Calculated properties

According to PBEsol on HSE06 geometries, vanadium in an interstitial position in zinc-blende Si0.5Ge0.5 (an ordered alloy, charge +2, spin 3/2, about Td symmetry, nucleus: Si with 4 Ge at 2.39 to 2.47 Å and 1 V at 2.51 Å, 2.51 Å from the atom with the most spin, mean of 4 alike) (remark: the isotropic part lacks core polarization) has an isotropic ²⁹Si hyperfine coupling a of 7.64 MHz and an axial ²⁹Si hyperfine coupling b (A∥ = a + 2b) of 0.02 MHz. According to PBEsol on r²SCAN+rVV10 geometries, an unsupported 6-cation-layer (111) slab cleaved from ferroelectric o-Hf0.5Zr0.5O2 (Pca21) (polar axis c, Hf and Zr in alternate planes, with 1 × (OH⁻ added on the positive face and H⁺ added on the negative face), doped with 1 Sr for Hf and 1 O vacancy per 45 Å² cell, dopants in the middle layers) (remark: not checked against measurements; the doped film is only metastable; includes a rearrangement of a face) has a solution energy (taking up rock-salt SrO and giving off monoclinic HfO2) of 0.873 eV per Sr. According to r²SCAN, a niobium-for-gallium substitution in gallium phosphide (lowest-energy configuration for each charge state) (remark: not checked against measurements) has a relaxation volume (charge +1, Fermi level at the valence band top) of 9.0 Å³, a relaxation volume (charge +1, Fermi level at the conduction band bottom) of 5.9 Å³, a slope of the formation energy with tensile biaxial strain in the (001) plane (charge +1, Fermi level at the valence band top, minimum over orientations) of -68 meV/%, a slope of the formation energy with tensile biaxial strain in the (001) plane (charge +1, Fermi level at the valence band top, maximum over orientations) of -34 meV/%, a slope of the formation energy with tensile strain under uniaxial stress along [110] (charge +1, Fermi level at the valence band top, minimum over orientations) of -33 meV/% and a slope of the formation energy with tensile strain under uniaxial stress along [110] (charge +1, Fermi level at the valence band top, maximum over orientations) of -17 meV/%. According to rev-vdW-DF2, an ordered monolayer of the thiol C12H26S (R-SH → RS* + ½ H2, R = dodecyl) on Ti(0001) (clean surface) (grafting density 5.39 molecules/nm², 2 per simulation cell) (remark: r2SCAN+rVV10's magnetism here may be an artefact; without spin, though the layer may be magnetic) has a number of gauche bonds in the tails of 0 per cell, a mean number of bonds to the surface of 4 per molecule and a mean bond length from the molecule's S to the surface's Ti of 2.54 Å. At the r²SCAN level, a vacant silicon site next to a phosphorus-for-silicon substitution in 4H-silicon carbide (hexagonal and quasi-cubic Si sites, net spin 3 μB at charge 0 and 2 μB at charge -1, metastable configuration at charge 0) (remark: such values missed their lab check) shows an emission width at 0 K (electron capture at charge 0) of 0.34 eV and an emission width at 0 K (hole capture at charge -1) of 0.34 eV. At the harmonic transition-state theory on optB88-vdW//rev-vdW-DF2 level, hydrogen loss from adsorbed CH3CH2OH (CH3CH2OH* → CH3CHOH* + H*) on the Ru(0001) slab carrying 1.9 preadsorbed C5H4Me groups per nm² (1.59 nm² of surface per periodic cell) (remark: the same calculation in rev-vdW-DF2 missed its lab check on clean surfaces' barriers; any barrier to entering the layer is left out) shows a log10 of the reaction probability per collision from the gas (300 °C, if the layer doesn't block it) of -4.3. At the HSE06 on r²SCAN geometries level, an O atom (bonded to 2 In and 1 Ga; 3.16 Å from the defect) at interstitial H (charge -1; as a hydroxyl; nearest metals Ga at 2.4 Å, In at 2.7 Å, In at 2.8 Å, Ga at 2.8 Å and In at 3.0 Å) in a-In-Ga-O (cation ratio In:Ga = 2:1) (remark: such values missed their lab check; a learned potential made the glass; it may ionize in a larger cell; metals trap two of the electrons, and in HSE06 such forms are almost never as stable as charge +1) shows a quadrupole coupling C_Q of ¹⁷O of 3.62 MHz. At the r²SCAN level, C11b WSi2 with Mo substituted on W sites at the (103)[010] symmetric tilt grain boundary (W substitutional site, 2.0 Å off the boundary plane, 1 solute/1.00 nm²) (remark: not checked against measurements) shows a segregation energy from a substitutional site in bulk WSi2 (negative if bound) of -0.03 eV. At the r²SCAN+rVV10 level, a Mo atom (bonded to O and 4 Cl, and to N and Ta of the surface) of intact adsorbed MoOCl4 on distorted form of the adsorbate-free c-TaN(100) surface (coverage = 0.65/nm2) (remark: the thin slab distorts; the surface is metastable, as it has a lower form; partly dissociated, with a bond stretched by over 18%; at best metastable, as a reacted form is lower) shows a bond length Mo-O of 2.02 Å, a shortest bond length Mo-Cl of 2.38 Å, a longest bond length Mo-Cl of 2.56 Å, a bond length Mo-N (to the surface) of 2.22 Å, a bond length Mo-Ta (to the surface) of 2.74 Å and a height above the adsorbate-free surface's top heavy atom of 1.6 Å. At the r²SCAN + Kubo-Greenwood on PBEsol geometries level, random substitution of iridium by zinc in iridium (space group Fm-3m, no. 225) (concentration of 5.8 per 100 host sites, no thermal vibrations, isotropic average) shows a residual resistivity of 23.6 μΩ cm and a residual resistivity per defect concentration of 4.1 μΩ cm per % of sites. At the HSE06 on r²SCAN geometries level, a Ga atom (bonded to 4 O; 3.08 Å from the defect) at an O vacancy with one H 2.0 Å away (charge -1; as H on metal; the missing O was bonded to 1 In and 2 Ga; the metals nearest to the vacant site are Ga at 1.5 Å, In at 1.6 Å, Ga at 2.3 Å, Ga at 3.3 Å and Zn at 3.6 Å) in amorphous In-Ga-Zn-O (In:Ga:Zn = 1:4:1) (remark: such values missed their lab check; a learned potential made the glass; metals trap two of the electrons, and in HSE06 such forms are almost never as stable as charge +1) shows a quadrupole coupling C_Q of ⁷¹Ga of 20.4 MHz. According to r²SCAN with a full core hole, an O atom (neighbours Zn at 1.91 Å (which has 4 O), Zn at 2.00 Å (4 O), Zn at 2.01 Å (4 O), In at 2.13 Å (4 O); 2.89 Å from the defect) at an O vacancy (charge 0; the missing O was bonded to 1 In and 2 Zn; nearest metals Zn at 1.4 Å, Zn at 1.7 Å, In at 1.9 Å, Zn at 3.4 Å and Zn at 3.5 Å) in a-In-Zn-O (cation ratio In:Zn = 1:1) (remark: such values missed their lab check; a learned potential made the glass) has a shift of the onset of the O K-edge absorption (relative to the same atom without the defect) of 0.02 eV and a shift of the centroid of the O K-edge absorption (relative to the same atom without the defect) of -0.04 eV.